First-principles data

formula  symmetry  functional  remark  formation energy [eV/atom]
PdTa<sub>2</sub>  No. 129  PBEsol  -  -0.3
Al<sub>2</sub>Cu<sub>3</sub>Ta  No. 123  LDA  -  -0.2
CrTi<sub>2</sub>  No. 63  LAK  doubtful: it includes the strain energy of another functional's geometry  0.3
Sn<sub>3</sub>Ge<sub>2</sub>C  No. 119  SevenNet-0 (machine-learned potential)  doubtful: it relaxed to a cell whose proportions differ from the given one's by over 8%  0.5